Task: estimate the r2SCAN meta-GGA result for Al3BP3As [Pmm2] (+1.5% biaxial strain in the (001) plane, other dimensions held) (remark: doubtful).
Answer: static k value 10.4

Task: estimate the MACE-MPA-0 (machine-learned potential) result for Ga₅N₂P₂As [Imm2, #44].
Answer: V/N 17.3 Å3/atom